First-principles data

- magnesium orthostannate (Pbam), (100) facet, 10.4 Å thin film: PBE+D3 electron affinity 4.81 eV
- ordered Zr0.5Hf0.5O2 (P21/m), (010) facet, 5.2 Å thin film: PBE electron affinity 2.34 eV
- ordered Mg0.25Zn0.75S0.5Se0.5 (P3m1), (11-20) facet, 7.8 Å thin film: HSE06@PBE electron affinity 3.20 eV
- 4H-germanium, (0001) facet, H-capped slab of thickness 6.7 Å: PBE electron affinity 4.07 eV
- 3R-molybdenum disulfide, isolated sheet, 3 layers thick: PBE+rVV10L (remark: doubtful) electron affinity 4.32 eV [measured: MoS2 (P63/mmc): electron affinity 4 eV]
- palladium ditelluride (Pa-3), (001) facet, 6.8 Å thin film: PBEsol electron affinity 4.77 eV
- silicon-I, (111) facet, H-capped slab of thickness 9.5 Å: PBE electron affinity 3.69 eV
- antimony telluride (R-3m), isolated sheet, 2 layers thick: r2SCAN+rVV10 electron affinity 4.20 eV
- ordered Ge0.75Si0.25 (P3m1), (11-20) facet, H-capped slab of thickness 12.0 Å: revPBE electron affinity 3.28 eV
- rhombohedral tungsten disulfide, isolated sheet, 3 layers thick: PBEsol (remark: doubtful) electron affinity 3.78 eV
- corundum-type indium oxide (R-3c), (0001) facet, 9.8 Å thin film: HSE06@PBE electron affinity 4.98 eV [measured: In2O3 (Ia-3): electron affinity 4.5 eV]
- Ag2BaSe4Ti (I222), (001) facet, 8.4 Å thin film: LDA electron affinity 4.62 eV